DFT results

rhombohedral Zr<sub>2</sub>IrZn<sub>16</sub> (space group R3m) / r²SCAN / theoretical E<sub>g</sub>^SOC 0.00 eV
rhombohedral Y<sub>2</sub>PtSe (space group R3m) / HSE / theoretical E<sub>g</sub>^SOC 0.00 eV
Bi3GeS6 (space group Cmc21) / HSE / theoretical E<sub>g</sub>^SOC 0.00 eV
CaEuAu2Ge2 (space group Imm2) / r²SCAN / theoretical E<sub>g</sub>^SOC 0.00 eV